Formula	Symmetry	Case	Method	Remark	Result	observed
NaLaHf2O6	P4/mmm	-	SevenNet-l3i5 (machine-learned potential)	-	volume 13.8 Å³/atom	-
HfSnS4	Imma	-1.5% biaxial strain in the (010) plane	DFT (PBE)	-	volume 23.6 Å³/atom	-
wurtzite CdS	P63mc	-	TPSS	-	calculated minimum direct energy gap 1.418 eV	band gap = 2.45 eV (wurtzite, direct)
CoZnO₂	R3̄m, #166	R3̄m symmetry prior to optimization	DFT-LDA	doubtful: it includes the strain energy of another functional's geometry	energy relative to the P3m1 phase 74.48 meV per atom	-